clean hexagonal La2O3(0001), O atom (in CHO2; bonded to C, and to 2 La of the surface) of reacted HCOOH (split into CHO2 (on La) and H (on O)), surface concentration Γ = 0.83 nm⁻² by r²SCAN ΔSCF on r²SCAN+rVV10 geometries (remark: not checked against measurements; other products may be lower) -> ΔBE_initial(O 1s) vs. O bonded to C in HCOOH(g) -0.55 eV
magnesia (MgO), boron–titanium complex (BMg–TiMg), charge -1, Cs symmetry, atom: the defect's B, with 1 O, 1 Ti and 2 Mg as neighbours by r²SCAN -> ω_E (stiffest axis, all other atoms clamped) 803 cm-1, Einstein wavenumber along the intermediate principal axis (all other atoms fixed) 480 cm-1, lowest principal Einstein frequency of the atom with the rest of the lattice held fixed 399 cm-1
GeTe (space group R3m), polar rhombohedral structure, in compression along [0001], other stresses relaxed by r²SCAN -> initial modulus of elasticity 25 GPa
ZrCp(NMe2)3 adsorbed on fluorinated bixbyite Y2O3(111), with 3.1 bridging F per nm², undissociated, 0.52 molecules/nm² by r²SCAN+rVV10 -> deformation energy of the surface 0.70 eV, ΔE_def of the adsorbate 1.74 eV, interaction energy of the deformed adsorbate and surface -4.58 eV, E_ads,nl (nonlocal dispersion part of the adsorption energy) -1.02 eV
amorphous In-Ga oxide (In:Ga = 1:2), O atom (bonded to 1 In and 2 Ga at 1.87 to 2.19 Å), defect-free, quenched sample 6 by HSE06 on r²SCAN geometries (remark: such values missed their lab check; a learned potential made the glass) -> ¹⁷O quadrupolar coupling constant C_Q 5.20 MHz
N vacancy near the interface of Si3N4 on the polar faces of GaN, N-face (000-1) GaN/a-Si3N4 interface 2, site 1.8 Å into the Si3N4, bonded to 3 Si by HSE06 (remark: one site in one model; this method missed its lab check; includes rebonding) -> ΔQ = (Σ m_i ΔR_i²)^½ between charge states +1 and -1 8.9 amu^½ Å
Ga-Zn-O in the amorphous phase (Ga:Zn at. ratio 2:1), O atom (bonded to 2 Ga and 1 Zn; to 2 Ga and 2 Zn without the defect; 2.88 Å from the defect) at an O vacancy holding one H (charge -1; as H on metal; the missing O was bonded to 2 Ga and 1 Zn; nearest metals Ga at 1.4 Å, Zn at 1.8 Å, Ga at 2.2 Å, Ga at 3.1 Å and Ga at 3.2 Å) by HSE06 on r²SCAN geometries (remark: such values missed their lab check; a learned potential made the glass; metals trap two of the electrons) -> ¹⁷O quadrupolar coupling constant C_Q -5.25 MHz
electron-attachment-induced N2 loss from gas-phase Cr(CO)4(N2) giving Cr(CO)4⁻ by r²SCAN-D4//ωB97X-D3(BJ) (remark: not checked against measurements) -> thermodynamic threshold energy at 0 K -0.96 eV
indium- and lanthanum-codoped wurtzite AlN, with 8.33% and 8.33% of cation sites occupied, respectively, no applied stress, one quasirandom Al40In4La4N48 supercell, single-domain homogeneous reversal by way of the h-BN-type structure by r²SCAN+rVV10 (remark: not checked against measurements) -> polarization reversal barrier 310.9 meV per formula unit, end-point energy difference of the switching path (final minus initial) at fixed dopant arrangement 3.5 meV per formula unit, spontaneous polarization P_s (half the switched charge along c) 125.1 μC/cm2
diamond cubic Si (space group Fd-3m), Au on Si's site next to Ga on Si's site, charge -1, spin 1/2, about Cs symmetry, nucleus: Si with 4 Si at 2.35 to 2.37 Å, 2.36 Å from the atom with the most spin, mean of 2 alike by HSE06 (remark: the isotropic part lacks core polarization) -> weakest principal silicon-29 hyperfine coupling -12.8 MHz, ²⁹Si principal hyperfine coupling constant (intermediate in magnitude) -14.2 MHz, ²⁹Si HF tensor principal value A_ii (largest in magnitude) -25.0 MHz
the reaction Ni(CH2CHCH2)(Cp)* → Ni(cyclo[CCHCHCHCH])(CH2CHCH2)* + H* on Al-terminated Ni2Al3(10-11) by harmonic transition-state theory on RPBE//rev-vdW-DF2 (remark: the path may rise further; only an estimate, as no saddle converged) -> log10(k_f/s⁻¹) at 200 °C 9.9, log10(k_f/s⁻¹) at 300 °C 10.3, log10(k_f/s⁻¹) at 400 °C 10.6, log10 of the reactive sticking probability at 300 °C -4.0
inward diffusion of H at the Mo(111) surface, 1.9 H atoms/nm², from its most stable site on the surface to that up to 2.15 Å deep by r²SCAN+rVV10 on rescaled rev-vdW-DF2 geometries (remark: the same calculation in rev-vdW-DF2 missed its lab check; run without spin, though it may be magnetic) -> zero-point-exclusive overall barrier height 1.54 eV
reaction Ti(N(CH3)2)2Cl2* + H* → Ti(N(CH3)2)Cl2* + HN(CH3)2* on Al-terminated Al3Ti(110) precovered with 17.1 H per nm², 1.4 nm² surface supercell by r²SCAN+rVV10//rev-vdW-DF2 (remark: the same calculation in rev-vdW-DF2 missed its lab check on clean surfaces' barriers; the layer rearranges into a higher form than its reference, and a lower one may exist; the surface itself rearranges; the search may have missed a lower arrangement of the layer) -> activation energy relative to the separately adsorbed reactants 1.49 eV
SiGe (F-43m) with Zn replacing 3.12% of the Ge atoms (7.3×10²⁰ cm⁻³), ordered alloy supercell, periodic charge-neutral doping, pristine r2SCAN lattice constants, SOC not included by r²SCAN (remark: not checked against measurements) -> Ω_cell × rms hole–dopant matrix element M_kk′ for k and k′ 0.57 Å⁻¹ apart at 0.34 eV from the band edge 140 eV Å³
ordered Hf0.5Zr0.5O2 (space group Pc), sulfur atom occupying an oxygen lattice site (SO), O site, CN = 2 Hf + 1 Zr, ⟨d⟩ = 2.11 Å, M = 1 μB (q = +3) and 0 μB (q = +2), metastable geometry for q = +2 by HISS + one-dimensional multiphonon theory with HSE06 coupling (remark: one charge is never the lowest (negative U); the carrier changes its orbital on the way; the host also self-traps holes; from an extrapolated curve; other routes probably dominate; such values missed their lab check badly, and real capture can be far faster) -> direct NMP hole capture cross section, 300 K, charge state +2 3e-21 cm²
NbB2 (space group P6/mmm), Si migration by the vacancy mechanism, on Nb's site, paired with a vacancy of Nb by optB86b-vdW on r²SCAN geometries (remark: not checked against measurements; a structure wasn't relaxed in its final electronic state; an upper bound; activation energies built on it missed their lab check) -> E_m in the (001) plane 4.00 eV, upper limit on the migration energy for diffusion in all three dimensions 6.66 eV, highest transition-state energy among the impurity hops, referenced to the ground-state impurity–vacancy complex 0.27 eV
In-Ga-Zn oxide (amorphous, 2:1:3 metal atomic ratio), In atom (neighbours O at 2.11, 2.20, 2.20, 2.26, 2.31 and 2.34 Å; nearest metal Zn at 3.20 Å; 4.17 Å from the defect) at an O vacancy with one H 2.9 Å away (charge 0; as H on metal; the missing O was bonded to 3 In; the metals nearest to the vacant site are In at 2.1 Å, In at 2.5 Å, In at 2.6 Å, Ga at 2.7 Å and Ga at 3.1 Å) by LAK on r²SCAN geometries (remark: not checked against measurements; a learned potential made the glass; the structure isn't a minimum in HSE06; it may ionize in a larger cell; the isotropic part lacks core polarization; this form is never the stable one in HSE06) -> isotropic ¹¹⁵In HFCC 144 MHz, principal ¹¹⁵In hyperfine coupling constant of least magnitude 141 MHz, intermediate-magnitude principal value of the ¹¹⁵In hyperfine tensor 141 MHz, largest-magnitude principal value of the ¹¹⁵In hyperfine tensor 149 MHz
OH⁻-mediated Zr–O bond scission in the ZrO2 model cluster Zr(OH)F2-OZr(OH)3 in water, 3 extra explicit H2O, [etchant] = 1 M, hydrolysis pathway by ωB97M-V/SMD//B3LYP-D4 (remark: this method missed its lab check; the metal has fewer neighbors than in many solids, so may react far more easily than its film; the metal may hold too few waters; ωB97M-V's barriers on metals are below measured ones; forms with a further bridge, which can be much lower, were left out) -> electronic part (gas phase) of the Gibbs activation barrier at 25 °C 29.5 kJ mol⁻¹, continuum solvation correction ΔΔG_solv to the free-energy barrier at 25 °C 22.2 kJ mol⁻¹, vibrational zero-point term in the activation Gibbs energy at T = 25 °C 5.4 kJ mol⁻¹, thermal contribution to the activation enthalpy (excluding zero-point energy) at 25 °C -5.2 kJ mol⁻¹, entropy correction (-TΔS) to the Gibbs activation energy at 25 °C 10.6 kJ mol⁻¹
reaction in water in which HO2⁻ retains its O–O bond while cleaving the Ta–O bond of a TaO(OH)2-OTaO(OH)2 cluster used to model Ta2O5, 3 additional explicit water molecules, 1 M etchant, pathway in which the metal first binds the incoming group by r²SCAN-D4/SMD//B3LYP-D4 (remark: this method missed its lab check; in ωB97M-V/SMD it lies below a neighboring minimum, so is no barrier from that side; includes the metal's uptake of water; the metal may hold too few waters; forms with a further bridge, which can be much lower, were left out) -> Gibbs free energy change at 25 °C from the isolated reactants to the third transition state (transfer of hydrogen) -166.9 kJ mol⁻¹
ZrN (space group Fm-3m), in compression along [110], other stresses relaxed by r²SCAN -> transverse strain perpendicular to the loading direction and to [001] at 0.8% compressive strain 0.3 %, transverse strain perpendicular to the loading direction and to [001] at 2% compressive strain 0.8 %, transverse strain perpendicular to the loading direction and to [001] at 4% compressive strain 1.8 %, transverse strain perpendicular to the loading direction and to [001] at 6% compressive strain 2.7 %, transverse strain perpendicular to the loading direction and to [001] at 8% compressive strain 3.7 %, transverse strain perpendicular to the loading direction and to [001] at 10% compressive strain 4.8 %
amorphous In2O3, O atom (bonded to 4 In at 2.13 to 2.30 Å), defect-free, melt-quenched sample 6 by r²SCAN (remark: such values missed their lab check; a learned potential made the glass) -> ¹⁷O quadrupolar coupling constant C_Q 2.71 MHz, electric-field-gradient (EFG) asymmetry η 0.60
bare Cu(100), Si atom (in Cl3Si; bonded to 3 Cl, and to Cu of the surface) of reacted SiCl4 (split into Cl3Si (on Cu) and Cl (on Cu)), coverage 0.99 per nm² by r²SCAN ΔSCF on r²SCAN+rVV10 geometries (remark: not checked against measurements; other products may be lower) -> shift in Si 2p3/2 core ionisation energy (binding energy plus adsorbate-free surface work function) relative to silicon attached to 4 Cl in SiCl4 gas -4.03 eV, initial-state Si 2p3/2 binding energy shift (vs. Si bound to 4 Cl in gaseous SiCl4, work function of the adsorbate-free surface added) -1.20 eV, final-state (FS) term of the Si 2p3/2 CLS (ref. Si bound to 4 Cl in SiCl4 gas, adsorbate-free surface WF added) -2.83 eV
Ce-doped Pbcn HfO2 (12.5 cat.% Ce), on a (001) polar-phase template at -2% epitaxial strain, in its own energetically favored orientation, one Hf28Ce4O64 quasirandom configuration by HSE06 on r²SCAN+rVV10 geometries (remark: not checked against measurements) -> energy of the highest filled state with respect to the polar Pca2_1 film's, with the anions as the alignment reference -0.30 eV, CBM relative to the polar Pca21 film's CBM, anion-aligned -0.36 eV
clean W(110) surface, Zr atom (bonded to 4 N) of intact adsorbed Zr(NMe2)4, surface concentration Γ = 0.88 nm⁻² by r²SCAN ΔSCF on r²SCAN+rVV10 geometries (remark: its lab check passed, but had no case like this; its calibration, in a metal, may not carry over; at best metastable, as a reacted form is lower; less sure for a transition metal in a compound) -> Zr 3d5/2 binding energy (referenced to the Fermi level, calibrated to one measured line) 179.76 eV
In-Ga-O in the amorphous phase (In:Ga at. ratio 3:1), O atom (bonded to 2 In and 2 Ga; 3.18 Å from the defect) at interstitial H (charge -1; as a hydroxyl; nearest metals Ga at 2.4 Å, In at 2.4 Å, In at 2.5 Å, In at 2.7 Å and In at 3.5 Å) by r²SCAN (remark: such values missed their lab check; a learned potential made the glass; metals trap two of the electrons, and in HSE06 such forms are almost never as stable as charge +1; includes a lasting rearrangement of the glass) -> ¹⁷O quadrupolar coupling constant C_Q 2.77 MHz, electric-field-gradient (EFG) asymmetry η 0.84
monoclinic hafnia (space group P21/c), carbon–magnesium complex (CO–MgHf), charge 0, spin 1, on the O site with 3 Hf at a mean 2.08 Å, about C1 symmetry, nucleus: O with 3 Hf at 2.13 to 2.18 Å and 1 Mg at 2.29 Å, 2.68 Å from the atom with the most spin by r²SCAN on HSE06 geometries (remark: the ground state is unsure; in a test radical the isotropic part was over 25% off the all-electron value) -> isotropic ¹⁷O HFCC -12.6 MHz, anisotropic ¹⁷O hyperfine coupling constant b (A∥ = a + 2b) -2.85 MHz
SiO2(101) surface (α-cristobalite) bearing 4.9 OH/nm² as single silanols, reaction O-H* + CoCl2(tmeda) → O-CoCl(tmeda)* + HCl (first ligand exchange; tmeda = tetramethylethylenediamine), surface cell area 1.63 nm² by RPBE//r²SCAN+rVV10 (remark: r2SCAN+rVV10 missed its lab check on barriers; the saddle may be that of another motion) -> activation barrier relative to the adsorbed state 1.15 eV, saddle-point energy relative to the separated reactants 1.18 eV, reverse activation barrier measured from the adsorbed final state 0.10 eV, effective energy barrier including the desorption step (largest climb from any state to any later state) 1.18 eV
reaction CHOH* → HCO* + H* on Al-terminated D023-ZrAl3(110) by harmonic transition-state theory on RPBE//rev-vdW-DF2 -> log10(k_f/s⁻¹) at 200 °C 3.5, log10(k_f/s⁻¹) at 300 °C 4.9, log10(k_f/s⁻¹) at 400 °C 6.0, log10 of the reverse rate constant in s⁻¹ at 300 °C, per site at unit coverages 1.3
Ge(100)-(2×1), with one SH and one H on each dimer, and every SH on the same side of the row, etch step (*Ge)2(*GeH)Ge(SH) + HCl(g) → (*Ge)2GeCl(SH) + *GeH2 (HCl breaking the Ge-Ge dimer bond), at a site where one Ge atom starts bonded to S at 2.26, Ge at 2.45, Ge at 2.46, Ge at 2.50 Å, 1.28 nm² cell by r²SCAN+rVV10 -> product-state length of the new Ge-Cl bond 2.21 Å, product-state length of the new Ge-H bond 1.52 Å
elementary step SiHF3* + * → SiF3* + H* on Rh(100) by RPBE//rev-vdW-DF2 (remark: not checked against measurements) -> surface reaction energy ΔE, each adsorbate in its own cell -1.08 eV
β-gallium(III) oxide, iron–nitrogen complex (FeGa–NO), charge +1, spin 5/2, on the Ga site with 6 O at a mean 2.00 Å and the O site with 3 Ga at a mean 1.87 Å, about Cs symmetry, nucleus: N with 1 O at 1.51 Å, 2 Ga at 1.96 Å and 1 Fe at 2.09 Å, part of the defect, 2.09 Å from the atom with the most spin by HSE06 -> isotropic part of the nitrogen-14 hyperfine tensor 8.72 MHz, ¹⁴N anisotropic hyperfine constant b (A∥ = a + 2b) 1.33 MHz, ¹⁴N NQCC 8.23 MHz, EFG asymmetry (V_xx − V_yy)/V_zz 0.06, spin-up minus spin-down electron count in the atom's Voronoi cell 0.102 electrons, s-projected spin magnetization within the atom's PAW sphere 0.014 electrons
formation of SiHCl2* and Cl* from SiHCl3* on the Ni/Si-terminated NiSi(111) slab with CH2CHCH2 preadsorbed at a surface density of 1.7 nm⁻², 1.16 nm² surface supercell by r²SCAN+rVV10//rev-vdW-DF2 (remark: not checked against measurements) -> surface reaction energy ΔE, each adsorbate in its own cell -1.65 eV